| compound | case | functional | remark | thermochemical threshold energy at 0 K [eV] |
|---|---|---|---|---|
| the gas-phase dissociative ionization e⁻ + FCN → CN + F⁺ + 2 e⁻ | parent molecule: cyanogen fluoride | ωB97M-V//ωB97X-D3(BJ) | unsure, as CCSD(T) disagrees | 22.94 |
| gas-phase dissociative ionization e⁻ + Mo(NtBu)H2 → MoH2 + NtBu⁺ (rearranged) + 2 e⁻ | - | PBE0-D3(BJ)//ωB97X-D3(BJ) | not checked against measurements | 10.19 |
| gas-phase dissociative electron attachment e⁻ + SeMe(SiH3) → Se(SiH3)⁻ + CH3 | - | CCSD(T)//ωB97X-D3(BJ) | not checked against measurements | -0.04 |
| gas-phase ion-pair formation e⁻ + Ca(allyl) → Ca⁺ + allyl⁻ + e⁻ | - | ωB97M-V//ωB97X-D3(BJ) | not checked against measurements | 7.07 |
| ionizing electron–MoF₃(NH₂) collision producing MoF₃ + NH₂⁺ + 2e in the gas phase | - | ωB97M-V//ωB97X-D3(BJ) | not checked against measurements | 13.98 |
| the gas-phase ion-pair formation e⁻ + HfEtCl3 → HfEtCl2⁺ (rearranged) + Cl⁻ + e⁻ | - | CCSD(T)//ωB97X-D3(BJ) | not checked against measurements | 8.65 |
| the gas-phase ion-pair formation e⁻ + SnCl3(OEt) → SnCl3⁻ + OEt⁺ (rearranged) + e⁻ | - | ωB97M-V//ωB97X-D3(BJ) | not checked against measurements | 5.22 |
| gas-phase dissociative ionization e⁻ + ZrCl3(OMe) → ZrCl2(OMe) + Cl⁺ + 2 e⁻ | - | ωB97M-V//ωB97X-D3(BJ) | not checked against measurements | 17.96 |
| gas-phase DEA reaction CHBrI + e⁻ → CHI + Br⁻ | - | B2GP-PLYP-D3(BJ)//ωB97X-D3(BJ) | not checked against measurements; a ground state's spin is unsure | -0.13 |
| the gas-phase dissociative ionization e⁻ + RuCl3(OH) → RuCl3 + OH⁺ + 2 e⁻ | - | ωB97M-V//ωB97X-D3(BJ) | not checked against measurements | 15.56 |
| the gas-phase ion-pair formation e⁻ + AlCl2 → AlCl⁺ + Cl⁻ + e⁻ | - | PBE0-D3(BJ)//ωB97X-D3(BJ) | not checked against measurements | 8.72 |
| gas-phase dissociative electron attachment e⁻ + TaCl(NMe2) → TaCl⁻ + NMe2 | - | PBE0-D3(BJ)//ωB97X-D3(BJ) | not checked against measurements; a ground state's spin is unsure | 3.08 |